crystal & space group & case & method & result \\
\hline
FeCo8 & I4/mmm & +1.6% uniaxial strain along [100], other dimensions held & PET-OMat-S (machine-learned potential) & E_strained − E_unstrained 2.694 meV/atom; uniaxial stress (+ tensile, − compressive) 4.798 GPa \\
GeS₂ & I4̄2d & (100)-plane biaxial strain: +2%, cell clamped out of plane & PBEsol+D3(BJ) & directional harmonic mean hole mass ⟨1/mh*⟩⁻¹ 0.516 m_0; E_strained − E_unstrained 4.326 meV/atom; average of the two in-plane principal stresses (tension taken as positive) 1.529 GPa \\